Simulation summary

trigonal In$_{2}$Ga$_{2}$STe$_{3}$ (P3m1), +3% biaxial strain in the (0001) plane, other dimensions held
functional: r²SCAN+D3(BJ)
energy relative to the unstrained cell: 14.89 meV/atom
mean in-plane stress, positive in tension: 2.418 GPa

D022 Pd$_{3}$In, +1.5% uniaxial strain along [110]
functional: PET-OMat-S (machine-learned potential)
energy relative to the unstrained cell: 0.938 meV/atom
uniaxial stress, positive in tension: 1.175 GPa

CuAu-ordered CuInS$_{2}$, +2% biaxial strain in the (100) plane
functional: BEEF-vdW
energy relative to the unstrained cell: 5.726 meV/atom
mean in-plane stress, positive in tension: 2.116 GPa

tetragonal MgAl$_{2}$GeN$_{4}$ (I$\bar{4}$2m), +3% biaxial strain in the (100) plane
functional: GGA-PBEsol
energy relative to the unstrained cell: 14.12 meV/atom
mean in-plane stress, positive in tension: 6.547 GPa

Ag2CdI4 (I-42m), -1.2% biaxial strain in the (100) plane
functional: OFR2
energy relative to the unstrained cell: 0.698 meV/atom
mean in-plane stress, positive in tension: -0.203 GPa

rhombohedral Cu$_{2}$SnCl$_{6}$ (R3), +1.5% biaxial strain in the (0001) plane
functional: r²SCAN+D3(BJ)
energy relative to the unstrained cell: 2.041 meV/atom
mean in-plane stress, positive in tension: 0.924 GPa

SnGe3Si6 (R3m), +2.4% biaxial strain in the (0001) plane, other dimensions held
functional: r²SCAN+SOC
energy relative to the unstrained cell: 15.52 meV/atom
mean in-plane stress, positive in tension: 4.410 GPa

L12 CrPd$_{3}$, +2.25% shear strain between [110] and [001]
functional: SevenNet-0 (machine-learned potential)
remark: not the ground state
energy relative to the unstrained cell: 1.883 meV/atom
shear stress: 1.784 GPa

rhombohedral RbAg$_{2}$RhF$_{6}$ (R$\bar{3}$), +1.6% biaxial strain in the (11-20) plane, other dimensions held
functional: r²SCAN+D3(BJ)-ATM+SOC
energy relative to the unstrained cell: 2.250 meV/atom
mean in-plane stress, positive in tension: 1.341 GPa

orthorhombic InS (Pnnm), +0.5% biaxial strain in the (001) plane
functional: vdW-DF2
energy relative to the unstrained cell: 0.217 meV/atom
mean in-plane stress, positive in tension: 0.321 GPa

monoclinic HfSe$_{3}$ (P2$_{1}$/m), +0.75% shear strain between [100] and [010]
functional: r²SCAN+D3(BJ)
energy relative to the unstrained cell: 0.128 meV/atom
shear stress: 0.232 GPa

rhombohedral In$_{3}$GaSe$_{2}$S$_{2}$ (R3m), +2% biaxial strain in the (0001) plane, other dimensions held
functional: rVV10
energy relative to the unstrained cell: 6.170 meV/atom
mean in-plane stress, positive in tension: 1.710 GPa

trigonal AsSeCl (P3m1), +3% biaxial strain in the (0001) plane, other dimensions held
functional: PET-MAD-S 1.6+D3(BJ) (machine-learned potential)
energy relative to the unstrained cell: 13.00 meV/atom
mean in-plane stress, positive in tension: 2.736 GPa

tetragonal VPd$_{2}$Au (P4/mmm), -1.5% uniaxial strain along [100]
functional: SevenNet-0 (machine-learned potential)
energy relative to the unstrained cell: 1.864 meV/atom
uniaxial stress, positive in tension: -2.692 GPa

ZrTiO4 (C2), -1.5% biaxial strain in the (001) plane
functional: rigid-ion Morse (force field)
remark: doubtful
energy relative to the unstrained cell: 7.642 meV/atom
mean in-plane stress, positive in tension: -6.329 GPa

tetragonal LaRhP (I4$_{1}$md), -2.4% uniaxial strain along [110]
functional: MACE-MPA-0 (machine-learned potential)
energy relative to the unstrained cell: 3.569 meV/atom
uniaxial stress, positive in tension: -2.357 GPa

rhombohedral B$_{2}$PSb (R3m), +1% uniaxial strain along [11-20]
functional: SevenNet-l3i5+D3(BJ) (machine-learned potential)
energy relative to the unstrained cell: 0.786 meV/atom
uniaxial stress, positive in tension: 1.733 GPa

tetragonal InGaAl₂P₄ (#111), uniaxial strain ∥ [001]: +1.6%
functional: TM
energy relative to the unstrained cell: 1.129 meV/atom
uniaxial stress, positive in tension: 1.101 GPa

GaBAs2 (P3m1), +1.2% biaxial strain in the (0001) plane
functional: SCAN
energy relative to the unstrained cell: 3.526 meV/atom
mean in-plane stress, positive in tension: 2.579 GPa

orthorhombic InGa$_{3}$NP$_{2}$As (Pmm2), +3% biaxial strain in the (001) plane, other dimensions held
functional: r²SCAN
energy relative to the unstrained cell: 21.24 meV/atom
mean in-plane stress, positive in tension: 5.440 GPa

trigonal Ga$_{5}$AlP$_{4}$As$_{2}$ (P3m1), +2% uniaxial strain along [11-20]
functional: DFT-LDA
energy relative to the unstrained cell: 3.142 meV/atom
uniaxial stress, positive in tension: 2.385 GPa

trigonal BaCa$_{2}$Br$_{6}$ (P$\bar{3}$1m), -1.2% uniaxial strain along [0001]
functional: GGA-PBEsol
energy relative to the unstrained cell: 0.189 meV/atom
uniaxial stress, positive in tension: -0.142 GPa

B3 BeTe, -0.75% uniaxial strain along [110]
functional: GFN1-xTB (tight binding)
energy relative to the unstrained cell: 0.559 meV/atom
uniaxial stress, positive in tension: -1.143 GPa

rhombohedral SrZnO$_{2}$ (R$\bar{3}$m), +1% biaxial strain in the (10-10) plane
functional: r²SCAN+D4
energy relative to the unstrained cell: 1.641 meV/atom
mean in-plane stress, positive in tension: 1.404 GPa